We ran SCAN+rVV10 on AgCuB2C8N8 (space group F-43m, no. 216) (remark: doubtful: the cell and its end members may not have kept one structure) and found that its energy of mixing from CuBC4N4 and AgBC4N4 in the P-43m structure is 23.90 meV/atom.